Simulation summary

PET-OMAD-S (machine-learned potential) run on Mg4HfN4 (P-43m) finished: E_f = -0.84 eV/atom
PBE run on ordered Ta₀.₅Nb₀.₅N (P-6m2) finished: E_f = -1.17 eV/atom